compound & symmetry & system & functional & mean strain normal to the load axis [%] \\
\hline
Sc3Cu2Zn & P4/mmm & -0.5% uniaxial strain along [110] & r2SCAN meta-GGA & 0.136 \\
Na2LiAg3C6 & R32, No. 155 & +2.25% uniaxial strain along [11-20] & r2SCAN meta-GGA & -0.799 \\